Calculated properties

DFT-HSE06 run on rhombohedral Mg7TeI12 in R-3 finished: calculated band gap = 3.4 eV
DFT-HSE06 run on Ca3IrN in Cmcm finished: calculated band gap = 0.0 eV
DFT-HSE06 run on rhombohedral KHf2As3O12 in R-3c finished: calculated band gap = 6.3 eV
DFT-r2SCAN run on Pt2CdZn in P4/mmm finished: calculated band gap = 0.0 eV
DFT-HSE06 run on trigonal Ta2ZnBa3O9 in P-3m1 finished: calculated band gap = 5.0 eV
DFT-HSE06 run on CsVTeO6 in Ima2 finished: calculated band gap = 3.4 eV
G0W0 with spin-orbit coupling run on monoclinic AlGaBe2SbAsTe2 in P21 finished: calculated band gap = 1.9 eV
DFT-r2SCAN run on Ti8ON7 in Fm-3m finished: calculated band gap = 0.0 eV